| formula | case | theory | remark | piezoelectrically stiffened longitudinal sound velocity along the c axis [km/s] |
|---|---|---|---|---|
| wurtzite-structure AlN with 25% of its cation sites occupied by La | 0 GPa, Al36La12N48 quasirandom supercell, single configuration | r²SCAN+rVV10 | - | 7.91 |
| wurtzite AlN with Zn on 8.33% of the cation sites and Zr on 8.33% of the cation sites | (0001) film at -1% biaxial strain, one quasi-random Al40Zn4Zr4N48 cell | r²SCAN | not checked against measurements | 9.84 |
| Be-Ti co-doped wurtzite AlN with 16.7% Be and 16.7% Ti on the cation sites | 0 GPa, Al32Be8Ti8N48 quasirandom supercell, single configuration | PBEsol | - | 9.26 |
| Be-Si co-doped wurtzite GaN with 8.33% Be and 8.33% Si on the cation sites | 0 GPa, Ga40Be4Si4N48 quasirandom supercell, single configuration | HSE06 | not checked against measurements | 8.37 |
| wurtzite-structure Al0.75Sc0.25N with 8.33% of its cation sites occupied by La | (0001) film, -2% biaxial strain, one Al32Sc12La4N48 SQS | LDA | not checked against measurements | 8.46 |
| wurtzite-structure Al0.75Sc0.25N with 16.7% of its cation sites occupied by La | (0001) film, -1% biaxial strain, one Al28Sc12La8N48 SQS | r²SCAN+rVV10 | not checked against measurements | 7.76 |
| wurtzite AlN with Ca on 8.33% of the cation sites and O on 8.33% of the anion sites | 0 GPa, Al44Ca4N44O4 quasirandom supercell, single configuration | r²SCAN+rVV10 | - | 10.39 |
| wurtzite AlN with Ca on 16.7% of the cation sites and Hf on 16.7% of the cation sites | stress-free, one quasi-random Al32Ca8Hf8N48 cell | HSE06 | - | 7.16 |
| wurtzite-structure AlN with 16.7% of its cation sites occupied by In | 0 GPa, Al40In8N48 quasirandom supercell, single configuration | r²SCAN+rVV10 | - | 9.60 |
| wurtzite-structure GaN with 16.7% of its cation sites occupied by Gd | 0 GPa, Ga40Gd8N48 quasirandom supercell, single configuration | r²SCAN | not checked against measurements | 6.73 |
| zirconium-doped wurtzite AlN (6.25% of the cation sites) with 2.08% compensating cation vacancies | (0001) film, +2% biaxial strain, one Al44Zr3N48 SQS | r²SCAN+rVV10 | not checked against measurements | 9.77 |
| wurtzite GaN with Y on 8.33% of the cation sites | (0001) film at -3% biaxial strain, one quasi-random Ga44Y4N48 cell | r²SCAN | not checked against measurements | 7.92 |
| hafnium-doped wurtzite AlN (6.25% of the cation sites) with 2.08% compensating cation vacancies | (0001) film, -2% biaxial strain, one Al44Hf3N48 SQS | r²SCAN | not checked against measurements | 10.05 |
| wurtzite Al0.67Sc0.33N with Ca on 8.33% of the cation sites and Hf on 8.33% of the cation sites | stress-free, one quasi-random Al24Sc16Hf4Ca4N48 cell | LDA | - | 7.06 |
| wurtzite GaN with Sc on 8.33% of the cation sites | (0001) film at +2% biaxial strain, one quasi-random Ga44Sc4N48 cell | PBEsol | not checked against measurements | 7.39 |
| wurtzite-structure AlN with 41.7% of its cation sites occupied by Sc | (0001) film, 0% biaxial strain, one Al28Sc20N48 SQS | r²SCAN+rVV10 | not checked against measurements | 8.29 |